Calculated properties

- LiAlPI in P63mc: r²SCAN (remark: doubtful) density of states N(E) averaged over approximately E_F ± 0.2 eV 0.065 states/eV per atom
- Ge5C in P-62m: PBE unit-cell parameter a 6.590 Å, unit cell dimension c 6.138 Å, ρ 5.397 g/cc, average nearest-neighbour interatomic distance 2.117 Å, minimum first-shell coordination distance d_min of Ge 2.072 Å, distance from germanium to the furthest atom in its first coordination sphere 2.489 Å
- NiGe2 in Cmce, +2% biaxial strain in the (001) plane: SevenNet-0 (machine-learned potential) strain energy 4.537 meV/atom, mean in-plane stress σ_∥ (positive = tensile) 2.319 GPa
- InWAs3 in R-3c, on the lattice of LaWAs3: LDA density of states N(E) averaged over approximately E_F ± 0.2 eV 0.643 states/eV per atom